* Ca3NiCu (P21/m): r²SCAN 3d orbital population per Ni atom (occupied states) 9.1, E_F-referenced center of mass of the occupied Ni 3d partial DOS -1.68 eV, 3d orbital population per Cu atom (occupied states) 9.9, E_F-referenced center of mass of the occupied Cu 3d partial DOS -2.88 eV
* Cu₂YbSi₂ (I4/mmm): r²SCAN 3p orbital population per Si atom (occupied states) 3.2, E_F-referenced center of mass of the occupied Si 3p partial DOS -3.48 eV
* PtFeNb₁₄ (P4/mmm): r²SCAN 4d orbital population per Nb atom (occupied states) 4.2, E_F-referenced center of mass of the occupied Nb 4d partial DOS -1.82 eV, 3d orbital population per Fe atom (occupied states) 6.7, E_F-referenced center of mass of the occupied Fe 3d partial DOS -2.25 eV, 5d orbital population per Pt atom (occupied states) 8.7, E_F-referenced center of mass of the occupied Pt 5d partial DOS -4.26 eV
* Nb4C3N (P2/c): r²SCAN 4d orbital population per Nb atom (occupied states) 3.5, E_F-referenced center of mass of the occupied Nb 4d partial DOS -4.25 eV, 2p orbital population per C atom (occupied states) 3.2, E_F-referenced center of mass of the occupied C 2p partial DOS -4.76 eV, 2p orbital population per N atom (occupied states) 4.2, E_F-referenced center of mass of the occupied N 2p partial DOS -5.10 eV